| crystal | space group | theory | result |
|---|---|---|---|
| ordered WMo2Al0.5Ga0.5 | Pmmm, #47 | HSE | bulk elastic modulus 260 GPa |
| Ge1 Mo1 Rh6 | P4/mmm, #123 | vdW-DF3-opt1 | mean atomic volume 13.9 Å3/atom |